Simulation summary

H diffusion along the fcc Ir Σ3[1-10](112) STGB by PBEsol (remark: the same calculation in r2SCAN missed its lab check) → excess energy of H on a substitutional site over the most favorable H configuration there 1.33 eV, E(H_i) − E(most stable H state there) 0.00 eV
H diffusion along the coincidence interface of Rh(111) with TiN(001), surface cell ratio 16:11, misorientation 4.3°, ε1 = 2.4% and ε2 = -0.8% in TiN by RPBE (remark: the same calculation in r2SCAN missed its lab check; an idealized interface) → excess energy of H on a substitutional site over the most favorable H configuration there 0.75 eV, E(H_i) − E(most stable H state there) 0.00 eV